Simulation summary

We ran r²SCAN on MoV2 (I41/amd, no. 141) and found that its cell volume per atom is 14.2 A^3/atom.